Calculated properties

Crystal	Symmetry	System	Functional	Remark	Result	expt.
RbVCl3	P63/mmc, hexagonal	-	DFT (r2SCAN)	not the ground state	lowest zone-centre optic mode frequency (negative when imaginary) 26.21 cm⁻¹	-
Ti3Sn2S5Se5	P3m1, trigonal	-	r2SCAN+D3(BJ)	-	crystallographic density Dx 4.665 g/cm³; mean nearest-neighbour (NN) spacing 2.535 Å; lattice parameter a 3.592 Å; unit-cell parameter c 29.82 Å; average distance from the Ti site to its 6 nearest neighbors 2.511 Å	-
BeCaSnSiP4	I-4	-	HISS	-	computed band gap 2.12 eV	-
KCuTe	P63/mmc, hexagonal	-	DFT (PBEsol)	-	lowest zone-centre optic mode frequency (negative when imaginary) 34.38 cm⁻¹; κl,avg (300 K) 3.036 W m-1 K-1; phonon thermal conductivity κph in the plane normal to c at room temperature 4.046 W m-1 K-1; lattice thermal conductivity parallel to c (300 K) 1.017 W m-1 K-1; average lattice thermal conductivity of the isotopically pure crystal at room temperature 3.081 W m-1 K-1	-
Na2MgCl4	Cmmm, orthorhombic	-	HSE06+BSE	-	Eb (lowest direct exciton) 0.941 eV; lowest optically allowed excitonic transition energy 5.732 eV; n(589 nm) with excitonic effects 1.750	Na2MgCl4 (Pbam): refractive index = 1.6 (at 589 nm, greatest principal value)
HfAlSe	P4/nmm, tetragonal	-	DFT (r2SCAN)	-	electronic density of states near the Fermi level (within about 0.2 eV) 0.386 states/eV per atom; unscreened plasma energy averaged over polarisation directions 4.410 eV; unscreened plasma energy in the basal plane 5.307 eV; c-axis Drude plasma frequency 1.418 eV; bulk resistivity × MFP, directional mean 18.61 10⁻¹⁶ Ω m²; ρλ perpendicular to the c-axis 13.63 10⁻¹⁶ Ω m²	-
YCu2GeP	I4mm	-	DFT (PBEsol)	-	electronic density of states near the Fermi level (within about 0.2 eV) 0.448 states/eV per atom; unscreened plasma energy averaged over polarisation directions 5.009 eV; unscreened plasma energy in the basal plane 4.235 eV; c-axis Drude plasma frequency 6.277 eV; bulk resistivity × MFP, directional mean 11.25 10⁻¹⁶ Ω m²; ρλ perpendicular to the c-axis 17.39 10⁻¹⁶ Ω m²	-
ω-Ta	P6/mmm	-	hybrid DFT (HSE06)	-	lowest zone-centre optic mode frequency (negative when imaginary) -90.66 cm⁻¹	-
TiRuAl2	P4/mmm, tetragonal	-	DFT (r2SCAN)	-	crystallographic density Dx 5.681 g/cm³; mean nearest-neighbour (NN) spacing 2.616 Å; lattice parameter a 2.996 Å; unit-cell parameter c 6.607 Å; average distance from the Ru site to its 12 nearest neighbors 2.691 Å	-
Nb2TaMo	Fm-3m, cubic	-	optB86b-vdW	-	mean atomic volume 17.2 Å^3/atom	-
GaSc2AlN4	Cm	-	hybrid DFT (HSE06)	-	computed band gap 2.16 eV	-
Te2PtS6	C2/m	-	r2SCAN+D3(BJ)	-	mean nearest-neighbour (NN) distance of tellurium for a coordination number of 6 2.716 Å	-
Mg2PbSiSb4	I-4, tetragonal	under biaxial strain of +1.6% in the (001) plane	hybrid DFT (HSE06)	-	computed band gap 0.63 eV	-
MgSnP2	I-42d, tetragonal	-	PET-OMAD-S (machine-learned potential)	-	formation enthalpy -0.29 eV atom⁻¹	-
Ba2MgS2Br2	I4/mmm	-	PET-OMat-S (machine-learned potential)	-	lowest zone-centre optic mode frequency (negative when imaginary) 44.92 cm⁻¹	-
PdTeBr2	P21/m, monoclinic	-	r2SCAN+D3(BJ)	-	mean nearest-neighbour (NN) distance of bromine for a coordination number of 2 2.791 Å	-